formula & symmetry & functional & result \\
\hline
(1 1 1) TiFe$_{5}$ surface & Cmmm & r2SCAN meta-GGA & work function 4.12 eV \\
BiGaO3 & Pcca & HSE06 hybrid DFT & electron Fermi-surface complexity factor calculated with the HSE06 hybrid functional 1; HSE06 electron effective mass along the lightest direction 0.36 m_0; effective mass m* of electrons along the axis of largest mass from the HSE06 hybrid functional 0.43 m_0; min[E$_{CB2}$(k) − E$_{CB1}$(k)] for k near the CBM (HSE06) 1.45 eV; assured electron complexity factor (HSE06) 1; assured HSE06 electron DOS effective mass 0.39 m_0 \\
GaTi$_{7}$F$_{24}$ & P$\bar{1}$ & r²SCAN+U & K$_{0}$ 19 GPa \\
AgZn2GaSe4 & I-42m & HSE06+D3 & calculated energy band gap 1.96 eV \\